YOCl, sheet; RPBE; electron affinity 2.29 eV
MoS₂, free-standing 2D crystal, biaxial in-plane strain ε = +1.5%; hybrid DFT (HSE06); electron affinity 4.26 eV
AsSbSe₂Te, free-standing 2D crystal; r2SCAN+D4; electron affinity 4.72 eV
AlN, sheet, -0.8% uniaxial strain along a shortest lattice vector; PBE0@PBE; electron affinity 1.79 eV
GeSe, free-standing 2D crystal, biaxial in-plane strain ε = +3%; hybrid DFT (HSE06); electron affinity 3.42 eV
SnSSe, sheet; DFT (LDA) (remark: doubtful); electron affinity 5.37 eV
TiSn₃S₈, free-standing 2D crystal, lattice fixed to that of ZrSn₃S₈; DFT (PBEsol); electron affinity 6.03 eV
Sb₂Te₃, free-standing 2D crystal, biaxial in-plane strain ε = +1%; DFT (LDA); electron affinity 4.61 eV
GeBiSbSe₄, free-standing 2D crystal; DFT (r2SCAN) (remark: doubtful); electron affinity 5.62 eV
BiSbSeTe₂, free-standing 2D crystal, +1.6% in-plane uniaxial strain perpendicular to the shortest lattice vector; DFT (PBEsol); electron affinity 4.74 eV
As₂Se₃, free-standing 2D crystal, lattice fixed to that of As₂S₃; DFT (PBEsol); electron affinity 3.85 eV
CPH₆F, free-standing 2D crystal; TPSS (remark: doubtful); electron affinity 2.48 eV
SnPtS₂Se₂, free-standing 2D crystal; PW91; electron affinity 4.65 eV
ordered Sn₀.₅Ge₀.₅Bi₂Te₄, free-standing 2D crystal; rev-vdW-DF2; electron affinity 4.38 eV
ordered In₀.₅Ga₀.₅Se, free-standing 2D crystal; DFT (PBEsol) (remark: doubtful); electron affinity 4.39 eV
ordered HfSe₁.₅S₀.₅, free-standing 2D crystal; DFT (PBE); electron affinity 5.01 eV